First-principles data

Pb₃Cr₂(PO₄)₄ (space group P2₁/c, no. 14) | r2SCAN+U | absolute local spin moment on Cr including SOC 2.43 μ_B
Co₃Cr₃Te₂O₁₆ (space group Cm, no. 8) | r2SCAN+U | elastic tensor component C46 -2.0 GPa